Computed values

- iron distannide [Fmmm], under uniaxial strain of -1% in the [001] direction: PBEsol total magnetic moment per atom 0.0 μ_B/atom
- cobalt disilicide [P6/mmm]: r²SCAN (remark: doubtful) total magnetic moment per atom 0.6 μ_B/atom